Q: What does r2SCAN+rVV10 give for Cs3BP2 [C2/c]?
A: The centroid of the Cs-projected phonon DOS is 55 cm-1, the centroid of the B-projected phonon DOS is 565 cm-1 and the centroid of the P-projected phonon DOS is 206 cm-1.

Task: estimate the r2SCAN result for BaZrN2 [P4/nmm].
Answer: centroid of the Ba-projected phonon DOS 89 cm-1, centroid of the Zr-projected phonon DOS 235 cm-1 and centroid of the N-projected phonon DOS 417 cm-1

Task: estimate the r2SCAN result for orthorhombic C3Na3O9Y [Ama2, no. 40].
Answer: centroid of the Na-projected phonon DOS 192 cm-1, centroid of the Y-projected phonon DOS 185 cm-1, centroid of the C-projected phonon DOS 1013 cm-1 and centroid of the O-projected phonon DOS 503 cm-1

Task: estimate the r2SCAN result for spinel O4Sc2Zn.
Answer: centroid of the Zn-projected phonon DOS 167 cm-1, centroid of the Sc-projected phonon DOS 295 cm-1 and centroid of the O-projected phonon DOS 433 cm-1

Q: What does r2SCAN+U give for rhombohedral Ba4Mn3O12Sc [R-3m, no. 166]?
A: The DOS-weighted average phonon frequency ωav is 314 cm-1, the equivalent Debye temperature for the first phonon frequency moment is 603 K, the widest gap in the phonon density of states is 49 cm-1, the zero-point energy (ZPE) is 58.4 meV per atom and the specific heat at constant volume at 298 K is 0.422 kJ/(kg K).

Task: estimate the r2SCAN result for trigonal Al2BaO8Ti2 [P-3, no. 147].
Answer: centroid of the Ba-projected phonon DOS 81 cm-1, centroid of the Al-projected phonon DOS 474 cm-1, centroid of the Ti-projected phonon DOS 389 cm-1 and centroid of the O-projected phonon DOS 443 cm-1

Q: What does r2SCAN+U give for monoclinic GdMoO6Sr2 [P21/c, no. 14]?
A: The centroid of the Sr-projected phonon DOS is 128 cm-1, the centroid of the Gd-projected phonon DOS is 145 cm-1, the centroid of the Mo-projected phonon DOS is 252 cm-1 and the centroid of the O-projected phonon DOS is 374 cm-1.

Task: estimate the r2SCAN result for MnGe [P213].
Answer: centroid of the Mn-projected phonon DOS 182 cm-1 and centroid of the Ge-projected phonon DOS 150 cm-1